DFT results

tetragonal LaCoSi3 in I4mm by WC => density of states N(E) averaged over approximately EF ± 0.2 eV 0.390 states/eV per atom
tetragonal HfTa2Al4 in I4/mmm by AM05 => average volume per atom 17.0 Å³/atom
hexagonal CaAuBi in P63mc, using the CaAuSb cell parameters by PBEsol => avg. NN distance rNN 2.868 Å, mean Bi-site bond distance (CN = 10) 3.118 Å
tetragonal HfGeAs in P4/nmm by r²SCAN => basal-plane ρe-ph at 300 K 14.83 μΩ cm, phonon resistivity ρph parallel to c at T = 300 K 81.33 μΩ cm, electron-phonon coupling constant λ 0.533, electron mean free path λ (300 K) 8.443 nm
tetragonal GaAl4As2Bi3 in I-4m2 by r²SCAN => calculated direct band gap 0.380 eV
rhombohedral GaAl6P4As3 in R3m, under biaxial strain of -1% in the (11-20) plane by GFN1-xTB (tight binding) => elastic strain energy 1.829 meV/atom, average in-plane stress (tensile positive) -1.364 GPa
tetragonal Nb4VCrMn6 in I4/mmm by WC => calculated bandgap 0.00 eV
cubic AgPdP in F-43m by r²SCAN => formation enthalpy -0.05 eV atom⁻¹
rhombohedral BaZn2Al in R-3m by PET-MAD-S 1.6 (machine-learned potential) => G_Hill 23.81 GPa, VRH Young's modulus 60.49 GPa, elastic stiffness constant C11 89.49 GPa, elastic stiffness constant C12 29.12 GPa, elastic stiffness constant C13 23.51 GPa, elastic stiffness constant C33 68.19 GPa
Cs3RbC4N4 in Fmm2 by PBEsol (remark: doubtful) => hole effective mass mh* harmonically averaged over directions 2.194 m_0
cubic Zn2Si in Fm-3m by HSE12s => lowest zone-center optical phonon frequency (negative if imaginary) 138.3 1/cm
rhombohedral Bi2ScAlO6 in R3 by PBEsol => lowest zone-center optical phonon frequency (negative if imaginary) 78.30 1/cm, orientationally averaged electronic relative permittivity εr,∞ 6.247, mean long-wavelength refractive index 2.499, optical anisotropy Δn (ne − no) -0.072
MgCdZn3S5 in R3m by PET-MAD-S 1.6 (machine-learned potential) => formation enthalpy -1.09 eV atom⁻¹
Mo4Ir3Pt in Fmm2 by PBEsol => Debye temperature (elastic) 464.2 K
GdRbO2 in R-3m by SevenNet-0 (machine-learned potential) => lowest zone-center optical phonon frequency (negative if imaginary) -81.46 1/cm
SiGe in P-4m2, +3% uniaxial strain along [100], other dimensions held by Tersoff (force field) => elastic strain energy 9.786 meV/atom, applied uniaxial stress (σ > 0 for tension) 4.830 GPa